Calculated properties

harmonic transition-state theory on rev-vdW-DF2 run on the reaction CH3C(O)2CHC(CH3)O* → CH3C(O)2CHC(CH2)O* + H* on Rh(211) (remark: this method missed its lab check on barriers) finished: log10 of the forward rate constant in s⁻¹ at 200 °C = 10.3, log10 of the forward rate constant in s⁻¹ at 300 °C = 10.7, log10 of the forward rate constant in s⁻¹ at 400 °C = 11.0, 300 °C reverse rate constant per site at unit coverages, log10(k/s⁻¹) = 6.2
HSE06 ΔSCF on r2SCAN+rVV10 geometries run on α-cristobalite SiO2(101) with 4.9 Si-CH3 per nm², C atom (in C2H6N; bonded to 3 H and N; 0.2 Å above the adsorbate-free surface's top heavy atom; one of 2 alike) of reacted Sn(NMe2)4 (split into C7H21N3Sn (with CH3 from the slab, with no bond to the surface) and C2H6N (on Si)), coverage 0.61 per nm² (remark: its lab check passed, but had no case like this; other products may be lower) finished: C 1s XPS binding energy referred to the vacuum level of the surface before adsorption and calibrated to a single measured peak = 290.07 eV
r²SCAN run on substitutional Cl on the O site in amorphous In-Ga-O (In:Ga = 3:1), at the oxygen site bound to gallium at 1.89 and 1.98 Å and to indium at 2.15 and 2.45 Å prior to defect formation (remark: a learned potential made the glass; not checked against measurements; one site in one model; in a larger cell the conduction band may take its electrons; the ion has left its site, so it's more like an interstitial near a neutral vacancy; includes a lasting rearrangement of the glass) finished: trap depth E_c − E_t (+/-) = -1.74 eV
harmonic transition-state theory on rev-vdW-DF2 run on loss of one H atom from adsorbed CH3CH2CH2CH to the Ru(10-15) surface, leaving CH3CH2CH2C* and H* (remark: this method missed its lab check on barriers) finished: log10 of the forward rate constant in s⁻¹ at 200 °C = 12.8, log10 of the forward rate constant in s⁻¹ at 300 °C = 12.9, log10 of the forward rate constant in s⁻¹ at 400 °C = 13.0, 300 °C reverse rate constant per site at unit coverages, log10(k/s⁻¹) = 5.6
r2SCAN+rVV10 run on freestanding polar orthorhombic (Pmn2_1) HfO2 (101) slab with 8 cation layers, indices referred to a 3.4 × 5.1 × 3.8 Å cell, clean surfaces, faces labeled by the as-cut polarization (remark: not checked against measurements; the film left that phase as it relaxed, and what it became depends on the search) finished: distance between cation planes 1 and 2, counting from the positively polarised side = 2.718 Å, distance between cation planes 2 and 3, counting from the positively polarised side = 2.624 Å, distance between cation planes 3 and 4, counting from the positively polarised side = 2.635 Å, distance between cation planes 4 and 5, counting from the positively polarised side = 2.631 Å, distance between cation planes 5 and 6, counting from the positively polarised side = 2.596 Å, distance between cation planes 6 and 7, counting from the positively polarised side = 2.571 Å
RPBE ΔSCF on r2SCAN+rVV10 geometries run on clean RuAl(110), O atom (in O3Ru; bonded to Ru) of reacted RuO4 (split into O2Ru (on Al and Ru) and 2 × O (on Al and Ru)), areal coverage of 1.00 per square nanometer (remark: its lab check passed, but had no case like this; other products may be lower) finished: O 1s XPS peak position on a Fermi-referenced binding-energy scale calibrated with one measured line = 529.32 eV
ωB97M-V//ωB97X-D3(BJ) run on gas-phase dissociative ionization e⁻ + AsH(OMe) → As(OMe)⁺ + H + 2 e⁻ (remark: not checked against measurements) finished: thermochemical threshold E_th(0 K) = 10.79 eV
LAK on r2SCAN geometries run on low-density amorphous InGaZnO4 (5.24 g/cm³), In atom (neighbours O at 2.08, 2.09, 2.10 and 2.33 Å; nearest metal Zn at 3.01 Å; 1.84 Å from the defect) with the most spin in its sphere at an O vacancy (charge +1; the missing O was bonded to 2 In and 2 Zn; nearest metals In at 1.8 Å, In at 2.1 Å, Zn at 2.2 Å, Zn at 2.3 Å and Ga at 3.4 Å) (remark: not checked against measurements; a learned potential made the glass; the isotropic part lacks core polarization; this form is never the stable one in HSE06) finished: ¹¹⁵In isotropic hyperfine coupling constant = 3300 MHz, A_min(¹¹⁵In) (hyperfine principal value of smallest magnitude) = 3194 MHz, ¹¹⁵In HFCC (intermediate-magnitude principal component) = 3197 MHz, principal value of A(¹¹⁵In) with the largest magnitude = 3510 MHz
PBEsol run on antipolar orthorhombic (Pbca) HfO2 with Ce on 6.25% of the cation sites, clamped to the polar phase's (111) plane at 0% biaxial strain, in its own lowest orientation, one quasi-random Hf30Ce2O64 cell (remark: not checked against measurements) finished: ΔE vs. polar Pca21 film = -11.6 meV per formula unit
ωB97M-V//ωB97X-D3(BJ) run on the gas-phase dissociative ionization e⁻ + SiMe2Et → SiMeEt⁺ + CH3 + 2 e⁻ (remark: not checked against measurements) finished: thermochemical threshold E_th(0 K) = 10.20 eV
HISS + transition-state theory with a kT/h prefactor run on O vacancy near the interface of HfO2/SiO2 on the Si(001) substrate, 0.1 Å into the amorphous HfO2 from interface 2, the first interface of SiO2 with HfO2, total charge +1, reaction: H in the O vacancy → the vacancy + H on a nearby anion (remark: one path at one site in one model; the products have a lower arrangement; not checked against measurements) finished: decadic logarithm of the ZPVE-corrected rate constant of the reverse reaction in s⁻¹ at 125 °C = 6.4, decadic logarithm of the ZPVE-corrected rate constant of the reverse reaction in s⁻¹ at 400 °C = 9.3
r2SCAN+rVV10 run on bare copper(111), reaction Si2Cl6 → Si(SiCl3)Cl2* + Cl* at a full inhibitor layer of butanethiol (bound by BuSH → C4H9S* + ½ H2; 6.1 per nm²), less one molecule per cell,, 1.48 nm² supercell (remark: not checked against measurements; a product has no bond to the surface, and might desorb) finished: reaction energy before product desorption, relative to the separated reactants = 0.25 eV
DD-RSH-CAM run on monoclinic zirconia (P21/c), B_{O} defect, Wyckoff position 4e, coordinated by 3 Zr and 1 O at an average distance of 2.21 Å (remark: a further charge may be stable) finished: most positive stable charge state = 5 e, lowest charge state that is stable = -3 e
r2SCAN ΔSCF on HSE06 geometries run on non-crystalline Al2O3 layer over a non-crystalline Si3N4 underlayer, mean line of the regular O atoms inside the amorphous Al2O3 in a stack (remark: one small model of the interface) finished: O 1s peak position (binding energy, amorphous Si3N4 VBM at zero, calibrated to one experimental peak) = 531.56 eV
HSE06 ΔSCF on r2SCAN geometries run on ordered Hf0.5Zr0.5O2 (Pc), C_{O}–C_{O}, polar orthorhombic phase, Hf and Zr in alternate (001) planes, charge 0, on the O site with 2 Hf at 2.12 to 2.24 Å and 2 Zr at 2.15 to 2.26 Å and the O site with 2 Hf at 2.13 to 2.25 Å and 2 Zr at 2.13 to 2.26 Å, atom: Zr with 5 O at 2.05 to 2.28 Å and 2 C at 2.18 to 2.19 Å, 2.2 Å from the defect (remark: such values missed their lab check, which had only other elements) finished: change in zirconium 3d binding energy from its perfect-crystal value = -1.86 eV
HSE06 run on Si•(O₂Si) dangling bond near the Si(001)/SiO2 boundary in interface model 2, distance from interface 1 into the amorphous SiO2: 0.9 Å (remark: one site in one model; one charge is only metastable; the defect moves or rebonds away from this site; a nearby site is lower; a lower state of another sort isn't counted; this method missed its lab check) finished: Fermi energy relative to the Si VBM at which charge states +1 and 0 are equally stable = 1.75 eV, (+1/0) charge transition level below the CBM of Si = -0.62 eV, Fermi level above the amorphous SiO2 VBM at which charge states +1 and 0 have equal formation energy = 5.51 eV, conduction band minimum of amorphous SiO2 minus the (+1/0) charge transition level = 1.96 eV, Fermi energy relative to the Si VBM at which charge states +1 and -1 are equally stable = 1.53 eV, (+1/-1) charge transition level below the CBM of Si = -0.40 eV